First-principles data

[r2SCAN with HSE06 band edges] GeSi₃ (space group P-4m2), rhenium-on-germanium substitution, chemically ordered alloy (remark: this method missed its lab check on levels): ZPL energy for electron capture by the 0 charge state = 0.59 eV, reorganization energy for electron capture by the q = 0 defect = 0.08 eV, PL band width W(300 K) for electron capture by the 0 state = 0.16 eV
[hybrid DFT (HSE06)] B-tantalum(V) oxide (space group C2/c), rhenium-on-tantalum substitution: ZPL (h⁺ capture at q = +1) = 2.44 eV, E_rel (h⁺ capture at q = +1) = 1.06 eV, mean phonon energy of the q → q + 1 hole-capture transition with q = +1 = 80 meV, Huang–Rhys factor S (lower bound, hole capture, q = +1) = 13.3, classical barrier for nonradiative hole capture in charge state +1 = 0.44 eV, PL peak position for radiative hole capture by the +1 charge state = 1.37 eV
[DD-RSH-CAM] hafnium dioxide (space group Pca2₁), tantalum interstitial (remark: a lower state may be missing; an unsure finite-size correction; this method missed its lab check on levels): ZPL energy for electron capture by the +5 charge state = 3.64 eV, reorganization energy for electron capture by the q = +5 defect = 1.32 eV, mean phonon energy of the q → q − 1 electron-capture transition with q = +5 = 70 meV, S (Huang–Rhys, lower bound) for e⁻ capture at q = +5 = 18.8, classical ΔEb for nonradiative electron capture at charge +5 = 1.02 eV, free-to-bound emission peak (radiative electron capture, initial q = +5) = 2.32 eV
[DD-RSH-CAM] YAl₃N₄ (space group Cm), ruthenium-on-aluminum substitution, ordered alloy, Wyckoff position 2a, coordinated by 4 N at an average distance of 1.95 Å: ZPL (h⁺ capture at q = 0) = 2.27 eV, E_rel (h⁺ capture at q = 0) = 0.87 eV, mean phonon energy of the q → q + 1 hole-capture transition with q = 0 = 68 meV, Huang–Rhys factor S (lower bound, hole capture, q = 0) = 12.8, classical barrier for nonradiative hole capture in charge state 0 = 0.57 eV, PL peak position for radiative hole capture by the 0 charge state = 1.41 eV
[hybrid DFT (HSE06)] 4H-carborundum, lithium-on-silicon substitution, substitutional site 2a, coordination number 4 with C ligands, mean bond length at the site 1.88 Å (remark: a charge may not be stable): ZPL energy for electron capture by the -1 charge state = 1.64 eV, reorganization energy for electron capture by the q = -1 defect = 0.33 eV, mean phonon energy of the q → q − 1 electron-capture transition with q = -1 = 68 meV, S (Huang–Rhys, lower bound) for e⁻ capture at q = -1 = 4.9, classical ΔEb for nonradiative electron capture at charge -1 = 1.31 eV, free-to-bound emission peak (radiative electron capture, initial q = -1) = 1.31 eV
[hybrid DFT (HSE06)] monoclinic zirconium oxide, chromium-on-zirconium substitution (remark: this method missed its lab check on levels): ZPL energy for electron capture by the 0 charge state = 3.73 eV, reorganization energy for electron capture by the q = 0 defect = 1.26 eV, mean phonon energy of the q → q − 1 electron-capture transition with q = 0 = 78 meV, S (Huang–Rhys, lower bound) for e⁻ capture at q = 0 = 16.2, classical ΔEb for nonradiative electron capture at charge 0 = 1.21 eV, free-to-bound emission peak (radiative electron capture, initial q = 0) = 2.47 eV
[r2SCAN with HSE06 band edges] hexagonal lanthanum(III) oxide, boron interstitial (remark: a lower state may be missing): ZPL (h⁺ capture at q = -1) = 3.91 eV, E_rel (h⁺ capture at q = -1) = 0.97 eV, mean phonon energy of the q → q + 1 hole-capture transition with q = -1 = 76 meV, classical barrier for nonradiative hole capture in charge state -1 = 2.23 eV, PL band width W(300 K) for hole capture by the -1 state = 0.67 eV
[DD-RSH-CAM] alpha-quartz GeO2 (space group P3121), interstitial Li (remark: a lower state may be missing; this method missed its lab check on levels): ZPL (h⁺ capture at q = 0) = 8.18 eV, E_rel (h⁺ capture at q = 0) = 2.33 eV, mean phonon energy of the q → q + 1 hole-capture transition with q = 0 = 63 meV, Huang–Rhys factor S (lower bound, hole capture, q = 0) = 36.9, classical barrier for nonradiative hole capture in charge state 0 = 3.67 eV, PL peak position for radiative hole capture by the 0 charge state = 5.85 eV
[DD-RSH-CAM] GaAl₇N₈ (space group Cm), zinc-on-gallium substitution, chemically ordered alloy (remark: a lower state may be missing; this method missed its lab check on levels): ZPL energy for electron capture by the 0 charge state = 4.54 eV, reorganization energy for electron capture by the q = 0 defect = 0.84 eV, mean phonon energy of the q → q − 1 electron-capture transition with q = 0 = 70 meV, S (Huang–Rhys, lower bound) for e⁻ capture at q = 0 = 12.1, classical ΔEb for nonradiative electron capture at charge 0 = 4.08 eV, free-to-bound emission peak (radiative electron capture, initial q = 0) = 3.70 eV
[r2SCAN with HSE06 band edges] cubic diamond (carbon), substitutional zirconium: ZPL energy for electron capture by the +1 charge state = 4.61 eV, reorganization energy for electron capture by the q = +1 defect = 0.30 eV, mean phonon energy of the q → q − 1 electron-capture transition with q = +1 = 93 meV, S (Huang–Rhys, lower bound) for e⁻ capture at q = +1 = 3.2, classical ΔEb for nonradiative electron capture at charge +1 = 15.53 eV, PL band width W(300 K) for electron capture by the +1 state = 0.40 eV
[r2SCAN+rVV10 with HSE06 band edges] wurtzite CdS (space group P63mc), N on S's site (remark: this method missed its lab check on levels): ZPL energy for electron capture by the 0 charge state = 1.59 eV, reorganization energy for electron capture by the q = 0 defect = 0.19 eV, PL band width W(300 K) for electron capture by the 0 state = 0.23 eV
[r2SCAN with HSE06 band edges] rhombohedral LaAlO3 (space group R-3c), Sb on La's site: ZPL energy for electron capture by the +2 charge state = 3.73 eV, reorganization energy for electron capture by the q = +2 defect = 1.74 eV, mean phonon energy of the q → q − 1 electron-capture transition with q = +2 = 58 meV, S (Huang–Rhys, lower bound) for e⁻ capture at q = +2 = 30.1, classical ΔEb for nonradiative electron capture at charge +2 = 0.56 eV, PL band width W(300 K) for electron capture by the +2 state = 0.83 eV
[r2SCAN with HSE06 band edges] ferroelectric lithium metaniobate (space group R3c), phosphorus-on-niobium substitution: ZPL energy for electron capture by the +2 charge state = 3.02 eV, reorganization energy for electron capture by the q = +2 defect = 2.30 eV, mean phonon energy of the q → q − 1 electron-capture transition with q = +2 = 26 meV, S (Huang–Rhys, lower bound) for e⁻ capture at q = +2 = 90.1, classical ΔEb for nonradiative electron capture at charge +2 = 0.06 eV
[r2SCAN with HSE06 band edges] alpha-trisilicon tetranitride (space group P31c), niobium-on-silicon substitution, 6c site, 4-fold coordinated by nitrogen, average site–N distance 1.74 Å (remark: this method missed its lab check on levels): ZPL (h⁺ capture at q = 0) = 3.09 eV, E_rel (h⁺ capture at q = 0) = 0.71 eV, mean phonon energy of the q → q + 1 hole-capture transition with q = 0 = 108 meV, Huang–Rhys factor S (lower bound, hole capture, q = 0) = 6.5, classical barrier for nonradiative hole capture in charge state 0 = 2.00 eV, PL band width W(300 K) for hole capture by the 0 state = 0.66 eV
[hybrid DFT (HSE06)] normal spinel magnesium aluminium oxide, hafnium-on-magnesium substitution: ZPL (h⁺ capture at q = +1) = 5.84 eV, E_rel (h⁺ capture at q = +1) = 1.48 eV, mean phonon energy of the q → q + 1 hole-capture transition with q = +1 = 74 meV, Huang–Rhys factor S (lower bound, hole capture, q = +1) = 19.9, classical barrier for nonradiative hole capture in charge state +1 = 3.22 eV, PL peak position for radiative hole capture by the +1 charge state = 4.36 eV
[DD-RSH-CAM] h-boron nitride, cobalt-on-boron substitution (remark: this method missed its lab check on levels): ZPL energy for electron capture by the 0 charge state = 3.52 eV, reorganization energy for electron capture by the q = 0 defect = 0.47 eV, mean phonon energy of the q → q − 1 electron-capture transition with q = 0 = 142 meV, S (Huang–Rhys, lower bound) for e⁻ capture at q = 0 = 3.3, classical ΔEb for nonradiative electron capture at charge 0 = 5.03 eV, free-to-bound emission peak (radiative electron capture, initial q = 0) = 3.06 eV
[r2SCAN with HSE06 band edges] lead zirconate titanate 50/50 (space group R3m), molybdenum-on-titanium substitution: ZPL (h⁺ capture at q = +1) = 2.36 eV, E_rel (h⁺ capture at q = +1) = 0.90 eV, mean phonon energy of the q → q + 1 hole-capture transition with q = +1 = 77 meV, classical barrier for nonradiative hole capture in charge state +1 = 0.59 eV, PL band width W(300 K) for hole capture by the +1 state = 0.65 eV
[DD-RSH-CAM] tetragonal magnesium difluoride, nitrogen-on-fluorine substitution: ZPL energy for electron capture by the +1 charge state = 8.54 eV, reorganization energy for electron capture by the q = +1 defect = 7.16 eV, mean phonon energy of the q → q − 1 electron-capture transition with q = +1 = 81 meV, S (Huang–Rhys, lower bound) for e⁻ capture at q = +1 = 88.0, classical ΔEb for nonradiative electron capture at charge +1 = 0.07 eV
[hybrid DFT (HSE06)] rutile SnO2 (space group P42/mnm), vanadium (V, which isn't a vacancy) on Sn's site (remark: this method missed its lab check on levels): ZPL energy for electron capture by the +1 charge state = 1.79 eV, reorganization energy for electron capture by the q = +1 defect = 0.82 eV, mean phonon energy of the q → q − 1 electron-capture transition with q = +1 = 79 meV, S (Huang–Rhys, lower bound) for e⁻ capture at q = +1 = 10.3, classical ΔEb for nonradiative electron capture at charge +1 = 0.29 eV, free-to-bound emission peak (radiative electron capture, initial q = +1) = 0.97 eV
[DD-RSH-CAM] 3R-MoS2 (space group R3m), interstitial B (remark: a lower state may be missing; a charge may not be stable; this method missed its lab check on levels): ZPL energy for electron capture by the 0 charge state = 0.80 eV, reorganization energy for electron capture by the q = 0 defect = 0.05 eV, free-to-bound emission peak (radiative electron capture, initial q = 0) = 0.75 eV, PL band width W(300 K) for electron capture by the 0 state = 0.12 eV
[r2SCAN+rVV10 with HSE06 band edges] zinc telluride (space group F-43m), arsenic-on-zinc substitution (remark: a charge may not be stable): ZPL (h⁺ capture at q = 0) = 1.23 eV, E_rel (h⁺ capture at q = 0) = 0.66 eV, mean phonon energy of the q → q + 1 hole-capture transition with q = 0 = 10 meV, Huang–Rhys factor S (lower bound, hole capture, q = 0) = 69.6, classical barrier for nonradiative hole capture in charge state 0 = 0.12 eV, PL band width W(300 K) for hole capture by the 0 state = 0.44 eV
[r2SCAN with HSE06 band edges] anosovite-type tritantalum pentanitride, lanthanum-on-tantalum substitution, occupying 8f with 6 N neighbours at an average 2.09 Å: ZPL (h⁺ capture at q = +3) = 1.15 eV, E_rel (h⁺ capture at q = +3) = 0.95 eV, mean phonon energy of the q → q + 1 hole-capture transition with q = +3 = 85 meV, classical barrier for nonradiative hole capture in charge state +3 = 0.01 eV
[hybrid DFT (HSE06)] hafnium zirconate (space group Cmmm), gold-on-zirconium substitution: ZPL (h⁺ capture at q = -2) = 2.81 eV, E_rel (h⁺ capture at q = -2) = 1.34 eV, mean phonon energy of the q → q + 1 hole-capture transition with q = -2 = 68 meV, Huang–Rhys factor S (lower bound, hole capture, q = -2) = 19.8, classical barrier for nonradiative hole capture in charge state -2 = 0.40 eV, PL peak position for radiative hole capture by the -2 charge state = 1.47 eV
[r2SCAN with HSE06 band edges + a polaron self-interaction correction] ferroelectric lithium metatantalate, indium-on-tantalum substitution: ZPL energy for electron capture by the -1 charge state = 4.03 eV, reorganization energy for electron capture by the q = -1 defect = 1.49 eV, mean phonon energy of the q → q − 1 electron-capture transition with q = -1 = 54 meV, S (Huang–Rhys, lower bound) for e⁻ capture at q = -1 = 27.7, classical ΔEb for nonradiative electron capture at charge -1 = 1.09 eV, PL band width W(300 K) for electron capture by the -1 state = 0.76 eV